amorphous Zr73La21Ti6 oxide was studied in r²SCAN (remark: a learned potential made the glass), where its zero-frequency dielectric constant equals 22.4.
Within r²SCAN, melt-quenched amorphous (In2O3)0.274(GeO2)0.382(ZnO)0.344 (remark: a learned potential made the glass) is found to have a zero-frequency dielectric constant of 13.4.
Within r²SCAN, amorphous Ta41Y34Hf25 oxide (remark: a learned potential made the glass) is found to have a zero-frequency dielectric constant of 18.5.
melt-quenched amorphous Ge41Sb19Te27Se13 (at.%) was studied in r²SCAN (remark: a learned potential made the glass), where its zero-frequency dielectric constant equals 28.4.
melt-quenched amorphous Al0.34Y0.34Si0.32O0.992N0.446 was studied in r²SCAN (remark: a learned potential made the glass), where its zero-frequency dielectric constant equals 12.0.
Within r²SCAN, melt-quenched amorphous Ge39Te50S11 (at.%) (remark: a learned potential made the glass) is found to have a zero-frequency dielectric constant of 21.6.
melt-quenched amorphous HfO2–ZrO2 (87 mol% HfO2, 13 mol% ZrO2) was studied in r²SCAN (remark: a learned potential made the glass), where its zero-frequency dielectric constant equals 20.0.
Within r²SCAN, melt-quenched amorphous (ZnO)0.705(SnO2)0.259(Al2O3)0.036 (remark: a learned potential made the glass) is found to have a zero-frequency dielectric constant of 13.2.
melt-quenched amorphous (In2O3)0.667(SiO2)0.217(ZnO)0.117 was studied in r²SCAN (remark: a learned potential made the glass), where its zero-frequency dielectric constant equals 14.5.
Within r²SCAN, amorphous Si50La29Ti21 oxide (remark: a learned potential made the glass) is found to have a zero-frequency dielectric constant of 13.1.
Within r²SCAN, melt-quenched amorphous Al0.8Si0.15B0.05O1.393N0.121 (remark: a learned potential made the glass) is found to have a zero-frequency dielectric constant of 9.07.
melt-quenched amorphous In2O3–ZnO–SnO2 (33.3 mol% In2O3, 50.7 mol% ZnO, 16 mol% SnO2) was studied in r²SCAN (remark: a learned potential made the glass), where its zero-frequency dielectric constant equals 14.5.
melt-quenched amorphous (Ta2O5)0.562(HfO2)0.438 was studied in r²SCAN (remark: a learned potential made the glass), where its zero-frequency dielectric constant equals 19.6.
Within r²SCAN, melt-quenched amorphous (ZrO2)0.89(SrO)0.11 (remark: a learned potential made the glass) is found to have a zero-frequency dielectric constant of 22.9.
Within r²SCAN, melt-quenched amorphous Hf0.64Si0.27Zr0.09O1.825N0.117 (remark: a learned potential made the glass) is found to have a zero-frequency dielectric constant of 13.5.
Within r²SCAN, melt-quenched amorphous (SiO2)0.453(P2O5)0.157(ZnO)0.289(Al2O3)0.101 (remark: a learned potential made the glass) is found to have a zero-frequency dielectric constant of 5.63.
Within r²SCAN, melt-quenched amorphous (ZrO2)0.729(La2O3)0.105(HfO2)0.166 (remark: a learned potential made the glass) is found to have a zero-frequency dielectric constant of 21.9.
melt-quenched amorphous (In2O3)0.481(ZnO)0.267(SiO2)0.252 was studied in r²SCAN (remark: a learned potential made the glass), where its zero-frequency dielectric constant equals 13.1.
melt-quenched amorphous (TiO2)0.81(La2O3)0.19 was studied in r²SCAN (remark: a learned potential made the glass), where its zero-frequency dielectric constant equals 29.4.
Within r²SCAN, melt-quenched amorphous Ge17Se30S53 (at.%) (remark: a learned potential made the glass) is found to have a zero-frequency dielectric constant of 6.32.
Within r²SCAN, melt-quenched amorphous Si36N35C29 (density 2.756 g/cm³) (remark: a learned potential made the glass) is found to have a zero-frequency dielectric constant of 9.41.
Within r²SCAN, melt-quenched amorphous (Y2O3)0.504(HfO2)0.286(ZrO2)0.211 (remark: a learned potential made the glass) is found to have a zero-frequency dielectric constant of 20.0.
melt-quenched amorphous (SnO2)0.386(In2O3)0.17(GeO2)0.292(SiO2)0.152 was studied in r²SCAN (remark: a learned potential made the glass), where its zero-frequency dielectric constant equals 11.6.
Within r²SCAN, melt-quenched amorphous Hf0.71La0.17Al0.12O0.928N0.618 (remark: a learned potential made the glass) is found to have a zero-frequency dielectric constant of 21.2.